Simulation summary

Compound; System; Method; Remark; Base-10 logarithm of the per-site net rate in s⁻¹ at 150 °C, assuming no competing reactions; Base-10 logarithm of the per-site net rate in s⁻¹ at 250 °C, assuming no competing reactions; Base-10 logarithm of the per-site net rate in s⁻¹ at 350 °C, assuming no competing reactions
amorphous SiO2 with 4.1 OH per nm²; "reaction O-H* + HfCp2Cl2 → O-Hf(C5H5)Cl2* + CpH (HfCp2Cl2 = dichlorobis(cyclopentadienyl)hafnium) at a full inhibitor layer of bis(dimethylamino)dimethylsilane (bound by SiMe2(NMe2)2 + H* → SiC4H12N* + C2H7N; 2.1 per nm²), less one molecule per cell,, 1.45 nm² cell, gas at 10 Pa"; transition-state theory on r²SCAN+rVV10; "not checked against measurements; one patch of a glass that a learned potential made; the reference layer relaxed to a lower form; the slab has a lower form; with estimated vibrations"; -8.8; -7.4; -6.5